Computed values

We ran PBE on Fe3Pt3Pd2Ni4 (Pmm2) (+3.38% shear strain between [010] and [100]) and found that its magnetic moment per atom is 1.15 μB/atom.

When orthorhombic iron diphosphide (FeP<sub>2</sub>) (Pnnm, No. 58) (same cell size and shape as FeAs<sub>2</sub>) is calculated with PBEsol, the calculated minimum direct band gap is 0.435 eV.

We ran PBE on trigonal Hf<sub>2</sub>NbO<sub>6</sub> (P-3m1, No. 164) ([0001] axis strained by -3.6%, remaining dimensions unchanged) and found that its tension-positive uniaxial stress is -12.86 GPa.

We ran HSE06@PBE on monoclinic Zr<sub>2</sub>GeSiO<sub>8</sub> (C2, No. 5) and found that its calculated E<sub>g</sub> is 6.35 eV.